{"compound": "cubic Rh-Ir compound RhIr7(110)", "space_group": "Fm-3m, No. 225", "method": "r2SCAN", "γ_surf [J/m^2]": 3.02}
{"compound": "orthorhombic Li-Mg-Al compound Li2Mg6Al(133)", "space_group": "Fmmm, No. 69", "method": "r2SCAN", "E_vac − EF [eV]": 3.73}
{"compound": "CdZn4Te4S", "space_group": "Imm2", "method": "HSE06", "calculated minimum vertical gap between the valence and conduction bands [eV]": 2.02}
{"compound": "hexagonal Hf-Sn compound Hf2Sn", "space_group": "P6_3/mmc, No. 194", "method": "r2SCAN", "bulk modulus B [GPa]": 121}
{"compound": "Ag3SbO4", "space_group": "P4122", "method": "r2SCAN, harmonic", "softest optical mode frequency at the Γ point (r2SCAN, negative for an unstable mode) [1/cm]": -23, "highest zone-centre mode frequency from r²SCAN, neglecting LO–TO splitting [1/cm]": 632, "r2SCAN frequency of the softest cell-doubling mode (imaginary shown as negative) [1/cm]": -18, "largest imaginary phonon frequency (r2SCAN, given as negative, 0 if none) [1/cm]": -23, "upper limit of the r2SCAN phonon spectrum [1/cm]": 635}
{"compound": "monoclinic Y-Pd-Ga compound Y3Pd4Ga7(010)", "space_group": "C2/m, No. 12", "method": "r2SCAN+rVV10", "γ_surf [J/m^2]": 1.50}
{"compound": "Ta2Se", "space_group": "P4/nmm", "method": "r2SCAN+D4", "Wulff shape elongation": 1, "ECS flatness": 7.16, "area fraction of the dominant facet family in the Wulff shape [%]": 78, "area-averaged γ of the equilibrium crystal shape (ECS) [J/m^2]": 0.50, "nanoparticle formation energy (size 5 nm) [eV per atom]": -0.399, "Wulff shape sphericity Ψ": 0.53}
{"compound": "HfTiIr", "space_group": "Imma", "system": "(121) surface", "method": "r2SCAN", "E_vac − EF [eV]": 3.83}
{"compound": "δ-Sb2Te", "method": "r2SCAN+rVV10", "volume per atom [Å^3/atom]": 31.8}
{"compound": "orthorhombic barium strontium oxide (Ba3Sr4O7)", "space_group": "Immm, No. 71", "method": "r2SCANh", "net magnetic moment μ [μB per atom]": 0.00}
{"compound": "LaTmO3", "space_group": "Pnma", "method": "r2SCAN", "bulk modulus B [GPa]": 156}
{"compound": "hexagonal scandium vanadium silicide (Sc3V2Si3)", "space_group": "P6_3/mcm, No. 193", "system": "(0001) surface", "method": "r2SCAN", "γ_surf [J/m^2]": 1.69}
{"compound": "monoclinic Sn2Mg2AsP3", "space_group": "C2, No. 5", "method": "the study of doping limits (r2SCAN, against HSE06's band edges)", "n-type doping limit below the conduction band minimum [eV]": 0.06, "p-type doping limit relative to the valence band maximum [eV]": 0.58}
{"compound": "tetragonal barium neptunium molybdenum oxide (Ba2NpMoO6)", "space_group": "I4/m, No. 87", "method": "r2SCAN", "net magnetic moment μ [μB per atom]": 0.00}
{"compound": "SrAg6Si2", "space_group": "P4/mmm", "method": "r2SCAN", "net magnetic moment μ [μB per atom]": 0.00}
{"compound": "Y2Sc2Tl2O", "space_group": "I4/mmm", "method": "HSE06", "calculated E_gap [eV]": 0.00}
{"compound": "monoclinic silver zinc indium sulfide (AgZnInS3)", "space_group": "Cm, No. 8", "system": "(010) surface", "method": "r2SCAN", "γ_surf [J/m^2]": 0.43}
{"compound": "zircon-type yttrium vanadate", "method": "an optimally tuned hybrid (PBE-based)", "SR exact-exchange weight from optimal tuning [%]": 22.9, "Wannier function spread (tuning orbital) [Å²]": 1.11}
{"compound": "monoclinic AlAgSeS", "space_group": "Cc, No. 9", "system": "neutral Ag vacancy", "method": "r2SCAN+rVV10", "change in net spin moment caused by a single vacancy [μ_B]": 0.00}
{"compound": "monoclinic Pt-In compound Pt7In3", "space_group": "C2/m, No. 12", "method": "r2SCAN", "volume per atom [Å^3/atom]": 16.5}
{"compound": "rhombohedral Sb16Te3", "space_group": "R-3m, No. 166", "method": "r2SCAN+D4", "formation energy [eV per atom]": -0.03}
{"compound": "CaY2O4", "space_group": "Pnma", "method": "HSE06", "calculated E_gap [eV]": 5.31}
{"compound": "tetragonal Nb-Mo-Ru compound Nb3Mo2Ru(111)", "space_group": "P4/mmm, No. 123", "method": "r2SCAN", "E_vac − EF [eV]": 4.27}
{"compound": "GdMgIn", "space_group": "P-62m", "method": "r2SCAN", "formation energy [eV per atom]": -0.49}